First-principles data

With MACE-MPA-0 (machine-learned potential), we obtain for BaLaFeTaO6 (I-4) (remark: without LO-TO splitting) a maximum zone-center phonon frequency (no LO-TO splitting) of 727 cm⁻¹.

With MACE-MPA-0 (machine-learned potential), we obtain for SrZnGe2O6 (R-3) an elastic tensor component C44 of 24.99 GPa, a polycrystalline Poisson's ratio ν (Hill average) of 0.307, a vL (polycrystal) of 5.943 km/s, a vt (polycrystal) of 3.134 km/s and a θD from the mean sound velocity of 436.2 K.